Within r2SCAN, Cs2SiH6 (space group Fm-3m) is found to have a bulk modulus of 18 GPa.
Within PET-OMAD-S (machine-learned potential), InSbSe4 (space group C2/m) is found to have a bulk modulus of 52 GPa.
Within PBEsol, Sr2TlInCl6 (space group R3) is found to have a bulk modulus of 21 GPa.
NaGaSi (space group P63/mmc) was studied in PBEsol, where its bulk modulus equals 38 GPa.
LiAl2TaO6 (space group Pnnm) was studied in MACE-MPA-0 (machine-learned potential), where its bulk modulus equals 167 GPa.
IrAl2 (space group Immm) was studied in HSE06, where its bulk modulus equals 200 GPa.
Within PBEsol, ordered Zr2Se0.5S0.5 (space group P-6m2) is found to have a bulk modulus of 122 GPa.
Within PET-OMat-S (machine-learned potential), MgScCo3Ni (space group R3m) is found to have a bulk modulus of 124 GPa.
Within PET-OMat-S (machine-learned potential), BeZn3S4 (space group P-43m) is found to have a bulk modulus of 74 GPa.
Sm2Rh6BC (space group Fm-3m) was studied in PET-OMat-S (machine-learned potential), where its bulk modulus equals 187 GPa.
Within PET-OMAD-S (machine-learned potential), CdHgZn2Te4 (space group P-42m) is found to have a bulk modulus of 43 GPa.
Within SevenNet-0 (machine-learned potential), VIrRh (space group P6_3/mmc) is found to have a bulk modulus of 259 GPa.